Task: estimate the DFT-HSE06 result for InAl3AsSb3 (Cm) (+1% biaxial strain in the (001) plane).
Answer: atomic volume 29.2 Å3/atom

Q: What does DFT-r2SCAN give for BaCuSn2 (R-3m)?
A: The D<sub>calc</sub> is 6.486 g cm⁻³, the mean NN distance is 2.916 Å, the a is 4.448 Å, the unit cell dimension c is 19.65 Å and the average distance from the Cu site to its 6 nearest neighbors is 2.723 Å.

Q: What does BEEF-vdW give for monoclinic Y<sub>2</sub>Si<sub>2</sub>Se<sub>7</sub> (C2/m, no. 12)?
A: The heat of formation is -0.89 eV per atom.

Task: estimate the DFT-PBEsol result for tetragonal Ti<sub>2</sub>Pd<sub>2</sub>Au<sub>2</sub>InAl (P-4m2, no. 115).
Answer: heat of formation -0.56 eV per atom